TiN (100), bare, pentanenitrile adsorbed, 1.16 nm² supercell
functional: r²SCAN+rVV10
nearest-neighbor distance from the molecule's N to surface Ti: 2.20 Å
net Bader charge of the adsorbed molecule: -0.12 e